Calculations on a S-for-N substitution (site 4 of 4) in Hf1 N3 Ti2 (space group P2/m, #10) (1 out of 12) with PBE (remark: doubtful) yield a ΔE_sub of 2.61 eV.